{"formula": "face-centered cubic iridium", "lab value": "a = 3.839 Å (fcc, synthetic)", "xc": "optB86b-vdW", "unit-cell parameter a [Å]": 3.853}